ZnCaBa (001) surface [P4/nmm] / r²SCAN (remark: on (001), with the saddle 0.43 eV below the gas) / kinetic barrier to dissociative adsorption of N$_2$ gas with the r2SCAN meta-GGA: 0.00 eV
YCoGa [Pnma], (101) surface / r²SCAN (remark: on (101), with the saddle 0.45 eV below the gas) / kinetic barrier to dissociative adsorption of N$_2$ gas with the r2SCAN meta-GGA: 0.00 eV
TaWB2 [Amm2], (111) surface / r²SCAN (remark: on the TaB side of (111), next to Ta and W) / kinetic barrier to dissociative adsorption of N$_2$ gas with the r2SCAN meta-GGA: 0.50 eV
Ni$_4$MnZr (111) surface [F$\bar{4}$3m] / r²SCAN (remark: on the Mn side of (111), next to Mn, Ni and Zr) / kinetic barrier to dissociative adsorption of N$_2$ gas with the r2SCAN meta-GGA: 0.54 eV / r2SCAN N$_2$* dissociation barrier: 1.65 eV / energy of the N$_2$ dissociation transition state with the r2SCAN functional: 0.54 eV / r2SCAN dissociative adsorption energy of N$_2$ (adjacent fragments): -1.55 eV
TaAl12 [P63/m], (0001) surface / r²SCAN (remark: on (0001), next to Al and Ta) / kinetic barrier to dissociative adsorption of N$_2$ gas with the r2SCAN meta-GGA: 0.44 eV / r2SCAN dissociative adsorption energy of N$_2$ (adjacent fragments): -2.70 eV
ordered YGe$_{0.5}$Si$_{0.5}$ (001) surface [P2$_1$/m] / r²SCAN (remark: on (001), with the saddle 0.75 eV below the gas) / kinetic barrier to dissociative adsorption of N$_2$ gas with the r2SCAN meta-GGA: 0.00 eV
Ir$_3$CeB (001) surface [Cm] / r²SCAN (remark: on the Ir side of (001), next to Ir) / kinetic barrier to dissociative adsorption of N$_2$ gas with the r2SCAN meta-GGA: 2.37 eV / r2SCAN N$_2$* dissociation barrier: 3.12 eV / energy of the N$_2$ dissociation transition state with the r2SCAN functional: 2.370 eV
(001)-oriented Pr$_{12}$AlGe$_8$Si$_3$ surface [Amm2, No. 38] / r²SCAN (remark: on the second side of (001)) / kinetic barrier to dissociative adsorption of N$_2$ gas with the r2SCAN meta-GGA: 0.00 eV
Ni$_4$MnTh (110) surface [Cmmm] / r²SCAN (remark: on the Ni side of (110), next to Mn, Ni and Th) / kinetic barrier to dissociative adsorption of N$_2$ gas with the r2SCAN meta-GGA: 0.81 eV / energy of the N$_2$ dissociation transition state with the r2SCAN functional: 0.81 eV
AlTi$_5$GeSi$_8$ (001) surface [I4$_1$/a] / r²SCAN (remark: on (001), next to Si and Ti) / kinetic barrier to dissociative adsorption of N$_2$ gas with the r2SCAN meta-GGA: 1.21 eV / r2SCAN dissociative adsorption energy of N$_2$ (adjacent fragments): -1.36 eV
RhY$_4$Se$_3$ (010) surface [Cmmm] / r²SCAN (remark: on the Y2RhSe side of (010), nearest to Rh) / kinetic barrier to dissociative adsorption of N$_2$ gas with the r2SCAN meta-GGA: 0.01 eV
CrB-type ZrSi (010) surface / r²SCAN (remark: on (010), next to Si and Zr) / kinetic barrier to dissociative adsorption of N$_2$ gas with the r2SCAN meta-GGA: 0.05 eV / r2SCAN dissociative adsorption energy of N$_2$ (adjacent fragments): -2.19 eV